Task: estimate the HSE06 ΔSCF on r²SCAN+rVV10 geometries result for a C atom (bonded to H, C and 2 Co) of intact adsorbed dicobalt hexacarbonyl tert-butylacetylene on InGaZnO4 (amorphous, bare surface) (θ = 0.86 nm⁻²) (remark: not checked against measurements; one small patch, and a learned potential made the glass).
Answer: core-level C 1s binding-energy shift (relative to C bonded to H, C and 2 Co in gaseous CCTBA) -0.11 eV

Task: estimate the r²SCAN + Landauer transport result for W-decorated Σ11 (113)[1-10] STGB of FCC Rh (on Rh sites, solute coverage 8.35 atoms/nm²) (remark: this method missed its lab check on pure metals' clean boundaries; the solute hardly binds there; the solute's site lies off the boundary plane; may not be converged).
Answer: solute-induced increase in specific grain boundary resistance 0.555 fΩ m², area-specific resistance 0.749 fΩ m², mean electron reflectivity 63.8 % and specific Landauer conductance (per unit area) 0.8521 ×10¹⁵ S/m²

Q: What does r²SCAN on r²SCAN+rVV10 geometries give for a surface Ru atom (bonded to 9 Ru, and to N of the adsorbate; 1.1 Å below the adsorbate-free surface's top heavy atom) beside reacted SiH2(NMe2)2 (split into C4H12N2Si (on O and Ru) and 2 × H (on Ru)) on Ru(0001)-p(2×2)-O (θ = 1/4, hcp sites) (θ = 0.99 nm⁻²) (remark: other products may be lower)?
A: The Bader charge on Ru in the ground state is 0.14 e and the Bader charge on Ru in the core-hole state, including the charge of the hole is -0.16 e.

Task: estimate the DFT (r2SCAN) result for the point defect Si_i in alpha-quartz silicon(IV) oxide (net spin moment: 0 μB for charge +4, 1 μB for charge +3, metastable defect configuration for charge +4) (remark: a lower electronic state was found; one charge is never the lowest (negative U); an unsure charge correction; such energies were too low in their lab check).
Answer: vertical emission energy for radiative electron capture at charge state +4 3.63 eV and vertical absorption energy for exciting a valence band electron to the defect at charge +4 2.98 eV

Q: What does rev-vdW-DF2 give for SiClF(ads) on Ti5Si3(0001) with Si/Ti termination (remark: this method missed its lab check; the program warned about an electronic state)?
A: The formation energy ΔEf with respect to gaseous HF, SiH4, HCl and H2 is -3.77 eV.

Q: What does scalar-relativistic Hartree-Fock give for a free pair of neutral silicon and krypton atoms (pair energy minus the sum of the isolated-atom energies, lowest state found) (remark: not checked against measurements)?
A: The interatomic potential at 0.2 Å is 9526.2 eV, the interatomic potential at 0.25 Å is 5923.6 eV, the interatomic potential at 0.3 Å is 3851.3 eV, the interatomic potential at 0.35 Å is 2629.1 eV, the interatomic potential at 0.4 Å is 1879.0 eV and the interatomic potential at 0.45 Å is 1394.6 eV.

Task: estimate the ωB97M-V//ωB97X-D3(BJ) result for Br⁺ fragment ion production via e⁻ + SiClBr → SiCl + Br⁺ + 2e⁻ in the gas phase (remark: not checked against measurements).
Answer: thermodynamic energy threshold E_thr at 0 K 15.46 eV

Q: What does DFT (r2SCAN) give for polar orthorhombic (Pca21) HfO2 with Al on 6.25% of the cation sites, Sc on 6.25% of the cation sites and compensating vacancies on 3.12% of the O sites (stress-free, one quasi-random Hf28Al2Sc2O62 cell) (remark: not checked against measurements)?
A: The calculated bandgap energy (counting any defect levels) is 4.6 eV.

Task: estimate the r²SCAN on HSE06 geometries result for the (Ga_Si–Ga_Si) defect complex in diamond cubic elemental silicon (spin-1/2 defect with charge -1 in a roughly D3d configuration).
Answer: net unpaired spin on all gallium atoms combined 0.47 electrons and net unpaired spin on all silicon atoms combined 0.53 electrons

Task: estimate the ωB97M-V/SMD//B3LYP-D4 result for the rupture of the Ti–O linkage of Ti(OH)3–OSi(OH)3 (a molecular model of titanium silicate) on reaction with H3PO4 in water (3 additional explicit water molecules, 1 M etchant, pathway in which the metal first binds the incoming group) (remark: this method missed its lab check; the metal has fewer neighbors than in many solids, so may react far more easily than its film; the metal may hold too few waters; ωB97M-V's barriers on metals are below measured ones; forms with a further bridge, which can be much lower, were left out).
Answer: Gibbs energy of activation at 25 °C taken as the largest increase from the reactants or any preceding minimum on or off the reaction path 48.4 kJ mol⁻¹ and per-bond log10 TST rate (rate in s⁻¹) for 1 M etchant at T = 25 °C 4.3

Q: What does DFT (LDA) give for tetragonal P42/nmc ZrO2 with Ca substituting 3.12% of the cation sites and charge-compensating vacancies on 1.56% of the O sites (film constrained in plane to the (001) net of the polar phase, biaxially strained by 0%, own lowest-energy orientation, alloy modeled by one Zr31CaO63 SQS) (remark: not checked against measurements)?
A: The min(apc, bpc, cpc) is 5.020 angstrom, the intermediate edge length of the pseudocubic cell is 5.027 angstrom and the longest pseudocubic axis is 5.214 angstrom.

Q: What does r²SCAN+rVV10 give for an m-HfO2 (-101) slab in vacuum (P21/c, 8 cation layers) (NH3 uptake: 1 per 35 Å² per face) (remark: not checked against measurements; sensitive to the arrangement of H)?
A: The avg. cation Bader charge, cation layer no. 7 from higher-vacuum-level surface is 2.65 e and the avg. cation Bader charge, cation layer no. 8 from higher-vacuum-level surface is 2.59 e.

Task: estimate the r²SCAN+rVV10 result for Nb:ZrO2, monoclinic P21/c, with Nb on 12.5% and compensating vacancies on 3.12% of the cation sites (fully relaxed, single Zr27Nb4O64 SQS) (remark: not checked against measurements).
Answer: min(apc, bpc, cpc) 5.103 angstrom, intermediate edge length of the pseudocubic cell 5.219 angstrom and longest pseudocubic axis 5.261 angstrom

Task: estimate the LAK on r²SCAN geometries result for an O atom (neighbours Zn at 1.97 Å (which has 4 O), In at 2.15 Å (4 O), In at 2.16 Å (5 O), In at 2.44 Å (6 O); 2.57 Å from the defect) at interstitial H (charge 0; as H on metal; nearest metals Zn at 1.8 Å, Zn at 1.9 Å, In at 2.0 Å, Zn at 2.4 Å and Ga at 3.2 Å) in amorphous multicomponent oxide with In, Ga and Zn cations in a mole ratio of 2:1:1 (remark: a learned potential made the glass; this form is never the stable one in HSE06).
Answer: s-orbital spin population in the atom's PAW sphere 0.003 electrons and on-site p spin magnetisation within the PAW radius 0.080 electrons

Q: What does ωB97X-D3(BJ) give for gaseous GeBr2I (name: dibromoiodogermyl radical)?
A: The Hirshfeld charge on Ge is 0.27 e, the Hirshfeld charge q(Br) per atom is -0.11 e, the Hirshfeld charge on I is -0.05 e, the Hirshfeld spin population on the Ge atom is 0.51, the Hirshfeld spin on each Br is 0.14 and the Hirshfeld spin population on the I atom is 0.20.

Task: estimate the DD-PBE0 on HSE06 geometries result for the (N_O–Cu_Zn) defect complex in wurtzite zinc monoxide (charge 0, spin 1, about C1 symmetry, nucleus: O with 4 Zn at 1.96 to 1.99 Å, 3.72 Å from the atom with the most spin).
Answer: isotropic hyperfine interaction with the oxygen-17 nucleus -2.82 MHz, ¹⁷O dipolar hyperfine coupling T (A∥ = a_iso + 2T) -2.64 MHz, e²qQ/h for ¹⁷O -0.63 MHz and net spin within the atom's Voronoi cell 0.027 electrons

Q: What does ωB97M-V/C-PCM//B3LYP-D4 give for the bond-cleaving attack of HF, accompanied by H3PO4, on the Si–N bond of the Si3N4 cluster model Si(NH2)3-N(SiH3)2 in water (reactants plus 3 explicit H2O, preformed etchant complex conc. 1 M, associative mechanism) (remark: this method missed its lab check; in ωB97M-V/SMD it lies below a neighboring minimum, so is no barrier from that side)?
A: The G_rel of the 2nd TS (H transfer, 25 °C, reference: reactants at infinite separation) is -32.6 kJ mol⁻¹.

Q: What does r²SCAN+rVV10 give for the reaction Hf-O + H2O → Hf-OH + H-O of one molecule with one Hf-O bond in Hf2Si2O5N2 in non-crystalline form (for one 2.02 Å bond between the attacked Hf (bound to 3 O, 2 N) and the leaving O (bound to 3 Hf, at 122° and 133° to the bond), selected for a low-energy transition state) (remark: this method missed its lab check on reaction energies; a learned potential made the glass; other bonds change too; the search is unsure in glasses with a metal; the attacked bond doesn't fully break)?
A: The reaction energy ΔE referenced to the isolated molecule and the bare glass, negative if favorable is -2.06 eV.

Q: What does harmonic transition-state theory on r²SCAN+rVV10//rev-vdW-DF2 give for scission of surface-bound Mo(CO)2 into surface-bound Mo(CO) and CO on Mo(321) predosed with N to 10.8 atoms/nm² (in-plane cell area 1.11 nm²) (remark: the same calculation in rev-vdW-DF2 missed its lab check on clean surfaces' barriers; the surface itself rearranges; the layer rearranges into a lower form than its reference; the layer has a lower arrangement that the search missed; the layer rearranges into a higher form than its reference, and a lower one may exist; the search may have missed a lower arrangement of the layer; only an estimate, as no saddle converged)?
A: The log10 of the site-normalized backward rate constant in s⁻¹ at unit coverages, 300 °C is 1.8.

Task: estimate the DFT (PBEsol) result for the band of the O-H stretch of OH bonded to three Mg (6 modes per cell) at the reacting site before the step O-H* + HfCl4 → O-HfCl3* + HCl on hydroxylated MgO(111), with 13.1 bridging OH per nm² (in-plane cell area of 0.9 nm²).
Answer: mean length of the bonds involved in the stretch 0.963 angstrom

Task: estimate the optB88-vdW on rev-vdW-DF2 geometries result for an ordered monolayer of the alkyne C10H18 (R-C≡CH → RCC* + ½ H2, R = octyl) on Cu(100) (clean surface) (remark: this kind of calculation missed its lab check).
Answer: SAM packing density with the lowest energy per adsorbate (3.94 vs 4.51 vs 5.26) 3.94 molecules/nm²

Task: estimate the RPBE//rev-vdW-DF2 result for the surface reaction SiHF3* → SiF3* + H* on the Ni-terminated δ-Ni2Si(100) surface (axes b < a < c) (remark: not checked against measurements).
Answer: ΔrE for separately adsorbed species -0.11 eV

Q: What does HSE06 ΔSCF on r²SCAN+rVV10 geometries give for a C atom (in C6H16HfN2; bonded to 2 H, N and C; one of 2 alike) of the adsorbed product of the step N-H* + N-Hf(NEtMe)3* → (N)2Hf(NEtMe)2* + HNEtMe (earlier: Hf(NEtMe)4 binds at N-H and loses NEtMe as HNEtMe) on β-Si3N4(0001) termination carrying 6.0 NH2 + 6.0 NH per nm² (θ = 0.67 nm⁻²) (remark: its lab check passed, but had no case like this; the product may have lower forms)?
A: The carbon 1s ionisation energy referred to the adsorbate-free surface's vacuum level after calibration against a single measured line is 289.43 eV.

Q: What does r²SCAN+rVV10 give for the ligand transfer F* + SiCl4 → Cl* + SiFCl3, which hands Cl to a top Zr atom (originally bonded to 5 F and 3 O) on fluorinated (-111) facet of m-ZrO2 carrying 18.0 F per square nanometre (surface area of 1.33 nm² per cell) (remark: the starting site has a lower form; the surface is metastable, as it has a lower form)?
A: The ZPE correction to Ea (from the adsorbed state) is 0.00 eV, the zero-point contribution to the energy of the transition state above the separated reactants is 0.01 eV, the ΔZPE of adsorption before reaction is 0.01 eV and the zero-point energy correction to the reaction energy, from separated reactants to separated products is 0.01 eV.